DFT results

[HSE06] Ta2Se5 (space group C2/m) (remark: doubtful: it includes the strain energy of another functional's geometry): enthalpy of formation = -0.50 eV atom⁻¹
[HSE06] K2Cd2OSe2 (space group C2/m), +3% biaxial strain in the (010) plane, other dimensions held: calculated energy band gap = 2.10 eV
[PET-OMat-S (machine-learned potential)] Sr3V2O6 (space group I4/mmm): compression modulus = 105 GPa
[HSE06] Cd2ScBiO6 (space group R3): crystallographic density Dx = 7.421 g/cm^3, avg. NN distance rNN = 2.102 Å, unit cell dimension a = 5.564 Å, cell length c = 14.39 Å, average distance from the Sc site to its 6 nearest neighbors = 2.123 Å